Calculations on rhombohedral Sr₃ZnPtO₆ [R-3c, #167] with DFT (PBE) yield a hole mass (harmonic mean over directions) of 1.791 m_e.
With PBE+D3(BJ), we obtain for trigonal Hf₂ZrS₆ [P-3m1, #164] (+1.5% shear strain between [11-20] and [1-100]) a hole mass (harmonic mean over directions) of 0.634 m_e, an energy relative to the unstrained cell of 0.886 meV/atom and a shear stress of 0.875 GPa.